Computed values

formula	case	theory	result
CH2C(CH2)N adsorbed on Al-terminated NiAl(100)	-	rev-vdW-DF2	nearest surface Al distance from adsorbate C 2.08 Å; nearest surface Al distance from adsorbate N 1.93 Å; C–H bond length in the adsorbate 1.10 Å; internal C-C bond length of the adsorbate 1.46 Å; C–N bond length in the adsorbate 1.34 Å
C2H5 adsorbed on Al-terminated Al3Ta(110) precovered with 4.3 C2H5 per nm²	1.4 nm² cell	rev-vdW-DF2	nearest surface Al distance from adsorbate C 2.05 Å; longest C-H bond length in the adsorbate 1.11 Å; internal C-C bond length of the adsorbate 1.53 Å
CH3NCHCCH2 adsorbed on Al/Cu-terminated θ-CuAl2(101)	-	rev-vdW-DF2	nearest surface Al distance from adsorbate C 2.02 Å; nearest surface Cu distance from adsorbate C 2.02 Å; nearest surface Al distance from adsorbate N 1.90 Å; longest intra-adsorbate C-C bond length 1.52 Å; longest C-N bond length in the adsorbate 1.46 Å